First-principles data

| compound | symmetry | system | method | remark | result |
|---|---|---|---|---|---|
| an isolated pair of neutral O and Tc atoms | - | lowest electronic state found, head-on collision, by centre-of-mass energy | scalar-relativistic r2SCAN | not checked against measurements | turning-point distance for a collision energy of 300 eV 0.641 Å; turning-point distance for a collision energy of 1000 eV 0.4396 Å; turning-point distance for a collision energy of 3000 eV 0.2871 Å |
| electron-induced cleavage of a free In(SiCl3)Cl2 molecule into neutral InCl2, the SiCl3⁺ fragment ion and 2 outgoing electrons | - | - | r2SCAN-D4//ωB97X-D3(BJ) | not checked against measurements | minimum energy thermochemically required for the reaction at 0 K 10.26 eV |
| LaPtSi2 | Cmcm | r2SCAN structure, axes c < a < b | r2SCAN+SOC | - | product of bulk resistivity and electron mean free path for current along a, with constant mean free path 15.1 ×10⁻¹⁶ Ω m²; b-axis ρ₀λ figure of merit in the constant-mean-free-path approximation 32.9 ×10⁻¹⁶ Ω m²; ρ₀λ product along c (constant mean free path approximation) 15.1 ×10⁻¹⁶ Ω m²; product of bulk resistivity and electron mean free path ρ0λ (constant λ, conductivity averaged over directions) 18.4 ×10⁻¹⁶ Ω m² |
| tetragonal (P42/nmc) Hf0.25Zr0.75O2 with uncompensated O vacancies on 6.25% of the O sites | - | relaxed lattice parameters and positions (zero stress), one Zr24Hf8O60 SQS, no configurational averaging | hybrid DFT (HSE06) | not checked against measurements | calculated band gap Eg (counting any defect levels) 1.55 eV |
| Ir(111) with 1.0 Cl per nm² on its terrace | - | etch step *IrCl2 + *Cl → IrCl3(g) (the Ir is an adatom, and takes Cl from the terrace), 1.02 nm² cell | rev-vdW-DF2//r2SCAN+rVV10 | not checked against measurements; the initial surface has a lower form | E(adsorbed product, lowest form found) − E(reactant state) -0.03 eV |
| bare Ru(0001) versus methylated amorphous SiO2 (a model of SiOCH), with 2.8 Si-CH3 and 1.4 OH per nm² | - | initial uptake of tricarbonyl(1,3-cyclohexadiene)ruthenium after the inhibitor bis(dimethylamino)dimethylsilane (100 Pa; a layer with a one-molecule gap in each cell wherever it stays, which leaves SiOCH with none), precursor at 10 Pa | transition-state theory on rev-vdW-DF2//r2SCAN+rVV10 (no better than guessing on published processes) | this method missed its lab check on sticking probabilities; first steps on ideal surfaces, not a film's selectivity; one patch of a glass that a learned potential made; the limits are for a further step that takes 1 s or no time; the slab may have a lower form; this approach missed its lab check on selectivity; uptake on Ru(0001) may be too high | lower limit of log_10[R_uptake(Ru(0001))/R_uptake(SiOCH)] at 150 °C 15.1; lower limit of log_10[R_uptake(Ru(0001))/R_uptake(SiOCH)] at 250 °C 13.5; lower limit of log_10[R_uptake(Ru(0001))/R_uptake(SiOCH)] at 350 °C 12.4; upper end of the range of log10(rate on Ru(0001) / rate on SiOCH) for uptake at 150 °C 17.6; upper end of the range of log10(rate on Ru(0001) / rate on SiOCH) for uptake at 250 °C 15.3; upper end of the range of log10(rate on Ru(0001) / rate on SiOCH) for uptake at 350 °C 13.7 |
| isolated Ne⁰–Ru⁰ atom pair | - | most stable electronic state found, E = 0 for the dissociated atoms | scalar-relativistic PBE0 | not checked against measurements | interaction potential at an internuclear distance of 1.1 Å 44.52 eV; interaction potential at an internuclear distance of 1.2 Å 28.82 eV; interaction potential at an internuclear distance of 1.3 Å 18.78 eV; interaction potential at an internuclear distance of 1.4 Å 12.41 eV; interaction potential at an internuclear distance of 1.5 Å 8.148 eV; interaction potential at an internuclear distance of 1.6 Å 5.501 eV |
| reaction Mo((CH3)3CN)2(N(CH3)2)* → Mo((CH3)3CN)2* + N(CH3)2* on Mo(321) | - | - | harmonic transition-state theory on RPBE//rev-vdW-DF2 | - | base-10 logarithm of the forward reaction rate constant in s⁻¹ at 200 °C 8.7; base-10 logarithm of the forward reaction rate constant in s⁻¹ at 300 °C 9.6; base-10 logarithm of the forward reaction rate constant in s⁻¹ at 400 °C 10.2; log10 of the reverse rate constant in s⁻¹ at 300 °C, per site at unit coverages -4.3 |
| adsorbed Al(CH3)ClF on the Al-terminated γ-TiAl(110) surface | - | - | detailed balance with unit sticking on optB88-vdW//rev-vdW-DF2 | the same calculation in rev-vdW-DF2 missed its lab check on binding energies | log10(k_des/s⁻¹) at 200 °C -1.2; log10(k_des/s⁻¹) at 300 °C 2.1; log10(k_des/s⁻¹) at 400 °C 4.3 |
| hexagonal GeO2 | - | H_i center, charge +1, atom: Ge with 4 O at 1.72 to 1.90 Å, 2.4 Å from the defect | PBEsol ΔSCF on r2SCAN geometries | such values missed their lab check | ΔBE(Ge 2p) vs. defect-free bulk 1.25 eV |
| splitting of the silicon model compound SiH(OH)2-SiH3 at the Si-Si bond by the OH⁻ anion in water | - | with 3 extra explicit water molecules and 1 M etchant, via an associative route | LC-ωPBE-D3(BJ)/SMD//B3LYP-D4 | this method missed its lab check; the change with temperature is unreliable | log10 of the per-bond transition state theory rate in s⁻¹ at 80 °C in 1 M etchant 5.9 |
| the aqueous conversion of [Zn(CH4N2S)(H2O)5]²⁺ (octahedral, singlet, ligand bound by 1 S) to [Zn(CH4N2S)(H2O)3]²⁺ (tetrahedral, singlet, ligand bound by 1 S) | - | balanced by liquid water; ligand, in any protonation state: thiourea | PBE0-D3(BJ)/SMD//B3LYP-D4 with no outer waters | not checked against measurements | ΔG° at 25 °C 4.7 kJ mol⁻¹ |
| hydrolytic cleavage of the silicon–carbon bond in SiF3-CH2SiH3 (a molecular model for SiC or SiCO) by liquid water | - | associative pathway in pure water, 3 extra explicit H2O | PBE0-D3(BJ)/SMD//B3LYP-D4 | this method missed its lab check | ΔGPC relative to isolated reactants (T = 25 °C) -45.1 kJ mol⁻¹ |
| Cl interstitial in low-density amorphous InGaZnO4 (5.24 g/cm³) | - | site where it sits as a chloride ion in charge state -1, Cl bonded to Zn at 2.40 Å and In at 2.66 Å, EF at the CBM, relative to ½Cl2 | HSE06 (relaxed in HSE06) | a learned potential made the glass; not checked against measurements; one site in one model | formation energy at charge -1 -1.40 eV |
| m-HfO2 | - | Rh_Hf center, net spin moment: 1 μB for charge -2, 0 μB for charge -3, metastable defect configuration for charge -2 | hybrid DFT (HSE06) | the host also self-traps holes; such energies were too low in their lab check | vertical photoluminescence energy for hole capture at charge -3 3.22 eV; vertical valence-band-to-defect transition energy, initial charge -2 5.10 eV |
| aqueous-phase reaction of Si(OH)3-OH with H3PO4 and H3O⁺ that breaks the Si–O bond | - | with 3 extra water molecules treated explicitly, 1 mol L⁻¹ preassembled etchant, via an associative pathway | B3LYP-D4/C-PCM | this method missed its lab check | free energy difference at 25 °C between the two points that fix the ωB97M-V barrier (upper minus lower) 37.0 kJ mol⁻¹ |